Na2PbSe2O8 (R-3m, rhombohedral); GGA-PBEsol; electron effective mass 0.57 m_0
Li2MgGeSe2S2 (C2, monoclinic); r²SCAN (remark: doubtful); electron effective mass 0.76 m_0
MgCd2Zn2Te5 (I-4m2, tetragonal); r2SCAN+SOC; electron effective mass 0.12 m_0
LiHfIrGe (F-43m); r²SCAN; electron effective mass 0.41 m_0